Computed values

We ran r²SCAN on interstitial C at the coherent interface of C54 TiSi2(001) with O-terminated α-quartz SiO2(0001) (one solute atom per 0.59 nm², matched at 1:1 surface cells, rotated by 0.1°, SiO2 strained by -2.9% and -3.4%, with a the shortest axis and c the longest) (remark: this method missed its lab check; an idealized interface, with no sites tried inside the SiO2; the host has moments that may be an artifact; the conductor would break within itself first; the fracture surfaces are metastable; the bare oxygen-rich face may have a lower form) and found that its Rice-Wang change in the work of separation per solute atom (negative if embrittling) (solute on the TiSi2 fracture surface) is -0.20 eV and its change in the work of separation per area (solute on the TiSi2 fracture surface) is -0.05 J/m².
We ran transition-state theory with Eckart tunneling on ωB97M-V//ωB97X-D3(BJ) on the gas-phase abstraction Al(CH3)2Cl + Cl → Al(CH2)(CH3)Cl + HCl (remark: in ωB97M-V at 300 °C it's limited by collisions, so only an upper bound; overstated, as the saddle lies below the reactants; the pair may be trapped as a complex) and found that its log10 of the reaction probability per collision (100 °C, high-pressure limit) is 0.0, its log10 of the reaction probability per collision (200 °C, high-pressure limit) is -0.1, its log10 of the reaction probability per collision (300 °C, high-pressure limit) is -0.3 and its log10 of the reaction probability per collision (400 °C, high-pressure limit) is -0.5.
We ran r2SCAN ΔSCF on r2SCAN+rVV10 geometries on a C atom (bonded to 3 H and Si; one of 3 alike) of intact adsorbed SiHMe3 on bare Si(100) p(2×2) surface with tilted dimers (coverage 0.85 per nm²) (remark: its lab check passed, but had no case like this) and found that its core-level C 1s binding energy (from the vacuum level of the adsorbate-free surface, calibrated to one measured line) is 289.54 eV.
We ran PBE0-D3(BJ)//ωB97X-D3(BJ) on the gas-phase dissociative electron attachment e⁻ + NiH(dmap) → Ni(dmap)⁻ + H (dmap: 1-dimethylamino-2-propoxo) (remark: not checked against measurements; a ground state's spin is unsure) and found that its thermochemical threshold energy at 0 K is 2.42 eV.
When an O atom (bonded to 2 In, 1 Ga and 1 Zn at 1.91 to 2.27 Å) in amorphous InGaZnO4 of low density (4.75 g/cm³) (defect-free, quenched sample 4) is calculated with r2SCAN with semicore states (remark: such values missed their lab check; a learned potential made the glass), the quadrupole coupling C_Q of ¹⁷O is 2.02 MHz.
We ran r2SCAN on HSE06 geometries on P on Si's site next to a vacancy of Si in alpha-quartz SiO2 (P3221) (charge 0, spin 1/2, about C1 symmetry, nucleus: O with 1 O at 1.33 Å and 1 Si at 1.69 Å, part of the defect, 1.33 Å from the atom with the most spin) and found that its quadrupole coupling eQVzz/h of ¹⁷O is -12.9 MHz and its net spin on the atom (in its Voronoi cell) is 0.271 electrons.
We ran r²SCAN on interstitial Au in monoclinic ZrO2 (P21/c) (remark: this charge state isn't settled) and found that its Bader charge of the Au atom (defect charge -2) is -0.59 e and its Bader charge of the Au atom (defect charge -3) is -0.89 e.
We ran r²SCAN on Nb on Hf's site next to interstitial H in monoclinic HfO2 (P21/c) (charge 0, C1 symmetry, local vibrational mode: the highest of 3, mainly a stretch of Nb-H) and found that its isotope shift of the harmonic wavenumber (D in place of the defect's H) is -559.0 cm-1 and its harmonic H/D wavenumber ratio (D in place of the defect's H) is 1.404.
When Y- and Nb-codoped o-ZrO2 (Pca2₁), Y at 3.12% and Nb at 3.12% of the cation sublattice (stress-free, one quasi-random Zr30YNbO64 cell, uniform polarization reversal through the tetragonal structure) is calculated with r2SCAN+rVV10 (remark: this method missed its lab check; real films switch at far lower fields), the intrinsic coercive field from the path's steepest slope (forward) is 10.0 MV/cm and the intrinsic coercive field from the path's steepest slope (backward) is 10.0 MV/cm.
We ran ωB97M-V//ωB97X-D3(BJ) on the gas-phase dissociation Pt(CO)2(NH3) → Pt(CO)(NH3) + CO (remark: not checked against measurements) and found that its bond dissociation energy at 0 K is 0.58 eV.
When the decomposition of surface-bound W(CH3C(CH2)(CH3)N)((CH3)3CN) to adsorbed W((CH3)3CN) and CH3C(CH2)(CH3)N fragments on the tungsten (110) surface is calculated with rev-vdW-DF2, the W-C distance in the transition state (breaking bond) is 3.19 Å, the magnitude of the transition state's imaginary frequency (rigid slab) is 248 cm-1, the net Bader charge on the adsorbate in the transition state is -1.80 e and the zero-point correction to the forward barrier is -0.04 eV.
When the reaction CCHCO* → CHC* + CO* on Ru(0001) is calculated with harmonic transition-state theory on RPBE//rev-vdW-DF2, the log10 of the forward rate constant in s⁻¹ (200 °C) is 5.0, the log10 of the forward rate constant in s⁻¹ (300 °C) is 6.6, the log10 of the forward rate constant in s⁻¹ (400 °C) is 7.7 and the log10 of the backward rate constant in s⁻¹ (300 °C, per site at unit coverages) is -2.4.
We ran r2SCAN+rVV10//rev-vdW-DF2 on Al(C2H5)2Cp adsorbed on Al-terminated γ-TiAl(110) (remark: the same calculation in rev-vdW-DF2 missed its lab check; some starts fell apart, so it may be short-lived; the slab's lower magnetic state isn't used) and found that its formation energy (against Al(C2H5)2Cp(g)) is -1.31 eV and its formation energy (against Al(s), CH4(g) and H2(g)) is 8.36 eV.
We ran r²SCAN on an N dangling bond (backed by three Ga) with O in place of the N near the interface of Al2SiO5 on GaN(0001) (1.2 Å into the GaN from interface 2, the N face, (000-1), of GaN against Al2SiO5) (remark: one site in one model; not checked against measurements) and found that its passivation reaction energy (negative if exothermic) exchanging atoms with O2 molecules and N2 molecules (Fermi level at mid-gap of GaN) is -4.23 eV.
When FeB-type YPt (r2SCAN structure, axes b < c < a) is calculated with r2SCAN with spin–orbit coupling + Boltzmann transport with a constant relaxation time (remark: the same calculation in r2SCAN missed its lab check on Hall coefficients for a constant mean free path; a component's sign depends on the scattering that is assumed), the ordinary weak-field Hall coefficient at 295 K (negative if electron-like) (field along a) is 1.62 ×10⁻¹⁰ m³/C, the ordinary weak-field Hall coefficient at 295 K (negative if electron-like) (field along b) is -2.65 ×10⁻¹⁰ m³/C, the ordinary weak-field Hall coefficient at 295 K (negative if electron-like) (field along c) is 1.36 ×10⁻¹⁰ m³/C and the ordinary weak-field Hall coefficient at 295 K (negative if electron-like) (averaged over directions) is 0.111 ×10⁻¹⁰ m³/C.
We ran r2SCAN+rVV10 on one HCl molecule in amorphous organosilica (SiCOH) with a quarter of its siloxane linkages replaced by Si-CH2-Si (represented by Si32C16O48H32) (at one cell's bottleneck, centred 2.03 Å from the nearest atom of the undisturbed glass, closest contact H to O 1.89 Å, at the transition state) (remark: the glass is a bond-switching model; what the saddle joins is unconfirmed; the barrier is only a lower bound for its path) and found that its harmonic wavenumber of the guest with the glass held still (highest mode) is 2740 cm-1, its harmonic wavenumber of the guest with the glass held still (2nd highest mode) is 520 cm-1, its harmonic wavenumber of the guest with the glass held still (3rd highest mode) is 280 cm-1, its harmonic wavenumber of the guest with the glass held still (4th highest mode) is 200 cm-1 and its harmonic wavenumber of the guest with the glass held still (5th highest mode) is 110 cm-1.
When the aqueous half-reaction [SbCl2(OH)4]⁻ + 2 H⁺ + 2 e⁻ ⇌ [SbCl2(OH)2]⁻ + 2 H2O is calculated with PBE0-D3(BJ)/SMD//B3LYP-D4 with 12 explicit outer waters (remark: the method's mean absolute error on like measurements is 0.19 V), the standard reduction potential vs SHE is 0.74 V.
We ran ωB97M-V/SMD//B3LYP-D4 on the aqueous cleavage of the Si-O bond of Si(OH)3-OPO(OH)2 (a cluster model of phosphosilicate glass) by water (helped by H3PO4) (3 further explicit waters, etchant at 1 mol/L, associative path) (remark: this method missed its lab check) and found that its electronic energy of the reactant complex relative to the separated reactants is -82.1 kJ/mol, its electronic energy of the first transition state relative to the separated reactants (Si-O forms) is -44.3 kJ/mol, its electronic energy of the first intermediate relative to the separated reactants (adduct) is -52.4 kJ/mol, its electronic energy of the second transition state relative to the separated reactants (H transfer) is -48.3 kJ/mol, its electronic energy of the second intermediate relative to the separated reactants (adduct) is -51.0 kJ/mol and its electronic energy of the third transition state relative to the separated reactants (Si-O breaks) is -47.6 kJ/mol.
When a surface Al atom (bonded to 2 O, and to 2 F of the adsorbate; 0.5 Å below the adsorbate-free surface's top heavy atom) beside reacted F2 (split into 2 × F (on Al)) on Al2O3 (amorphous, 7.2 surface OH per nm²) (coverage 0.90 per nm²) is calculated with HSE06 ΔSCF on r2SCAN+rVV10 geometries (remark: its lab check passed, but had no case like this; one small patch, and a learned potential made the glass; the surface is metastable, as it has a lower form; other products may be lower), the core-level Al 2p3/2 binding-energy shift (relative to the substrate's own line) is 0.96 eV.
When an O atom (bonded to 4 In at 2.08 to 2.28 Å) in In-Ga-O in the amorphous phase (In:Ga at. ratio 2:1) (defect-free, quenched sample 1) is calculated with LAK on r2SCAN geometries (remark: such values missed their lab check; a learned potential made the glass), the quadrupole coupling C_Q of ¹⁷O is -2.26 MHz.
When the gas-phase reaction Ga(triaz)3 → Ga(triaz)2 + triaz (triaz: 1,3-diisopropyltriazenido) is calculated with PBE0-D3(BJ), the shortest Ga-N distance to the leaving ligand in the reactant is 2.073 Å, the longest Ga-N distance to the leaving ligand in the reactant is 2.079 Å, the total Wiberg-Mayer bond order to the leaving ligand is 0.96, the Bader charge on the leaving ligand in the reactant is -0.61 e and the electronic dissociation energy to unrelaxed fragments is 400 kJ/mol.
When ZrAu3 (Pmmn) ((011) top surface, current along [100], single crystal with fully diffuse surfaces, with the a axis shorter than b) is calculated with r2SCAN + a Boltzmann size-effect model (remark: not checked against measurements; its bulk resistivity comes from a calculation that missed its lab check), the square-wire resistivity at 295 K (5 nm wide) is 73.1 μΩ cm, the square-wire resistivity at 295 K (10 nm wide) is 51.7 μΩ cm and the square-wire resistivity at 295 K (20 nm wide) is 41.4 μΩ cm.
We ran GGA-PBEsol on vacancies created by randomly removing Si atoms in NiSi2 (Fm-3m) (5.8 per 100 lattice sites, or 9% of the Si sites) and found that its density is 4.81 g/cm³ and its volume change from the perfect crystal with as many sites (uncertain by 0.5 points or more) is -3.0 %.
We ran r2SCAN+rVV10 on rutile TiO2 codoped with 1 Ga_Ti and 1 Ta_Ti per 16 f.u. (lowest arrangement found, stress-free, space group Fmmm) (remark: not checked against measurements) and found that its mean bond length of Ti is 1.954 Å, its shortest bond of Ti is 1.889 Å, its effective coordination number of Ti is 5.9, its largest displacement of Ti from its ideal site is 0.08 Å, its mean bond length of Ta is 1.976 Å and its shortest bond of Ta is 1.970 Å.